Computed values

Calculations on the reaction N-H* + PH2(tBu) → N-PH2* + isobutane (PH2(tBu) = (tert-butyl)phosphine) on amorphous Si3N4 with 4.3 NH2 and 4.3 NH per nm² (1.16 nm² cell, gas at 10 Pa) with transition-state theory on optB88-vdW//r2SCAN+rVV10 (remark: r2SCAN+rVV10 missed its lab check on sticking probabilities; its edge-sharing tetrahedra may be unusually reactive; one patch of a glass that a learned potential made; the slab has a lower form; with estimated vibrations) yield a base-10 logarithm of the unimolecular rate constant from the adsorbed state in s⁻¹ at 250 °C of -14.3.

With transition-state theory on HSE06-D3(BJ)//r2SCAN+rVV10, we obtain for the reaction O-H* + MoF6 → O-MoF5* + HF at a full inhibitor layer of butylphosphonic acid (bound by BuPO3H2 + OH* → PC4H10O3* + H2O; 3.4 per nm²), less one molecule per cell, on amorphous SiO2 surface bearing 4.1 OH groups per nm² (1.45 nm² cell, gas at 10 Pa) (remark: not checked against measurements; an unconfirmed saddle; one patch of a glass that a learned potential made; the slab has a lower form; with estimated vibrations) a base-10 logarithm of the unimolecular rate constant from the adsorbed state in s⁻¹ at 400 °C of 1.8.

With transition-state theory on optB88-vdW//r2SCAN+rVV10, we obtain for the reaction C3H9Si* + H2O → C3H10OSi + H* at a full inhibitor layer of methoxytrimethylsilane (bound by SiMe3(OMe) + H* → SiC3H9* + CH4O; 2.5 per nm²) on amorphous HfO2 with 6.7 OH per nm² (1.19 nm² cell, gas at 10 Pa) (remark: r2SCAN+rVV10 missed its lab check on layers' densities and losses; one patch of a glass that a learned potential made; with estimated vibrations) a base-10 logarithm of the unimolecular rate constant from the adsorbed state in s⁻¹ at 250 °C of -7.5.